[HSE06 on r²SCAN+rVV10 geometries] Pca2₁ ZrO2 with an uncompensated oxygen-vacancy concentration of 3.12% of the O sublattice, (001) film at -2% biaxial strain, Zr32O62 cell, lowest unconstrained path found for polarization reversal in 32 formula units: computed band gap Eg (at the transition state) = 2.37 eV